DFT results

## MgGeTi2O6 [R3, No. 146]
GW (G0W0@PBEsol) results
calculated band gap: 2.67 eV

## Co-Zn compound CoZn [P6/mmm, No. 191]
PBE results
E_f: 0.11 eV atom⁻¹

## tantala [Cmmm, No. 65], (010) face, 13.0-Å-thick slab
PBE0@PBE results
calculated band gap: 3.48 eV
lab value: bulk Ta2O5 (phase not stated): band gap = 3.9 eV

## NbWMo [Fmm2], (010) surface, 4.5 Å film
LDA results
electronic density of states near the Fermi level (within about 0.2 eV): 1.039 states/eV per atom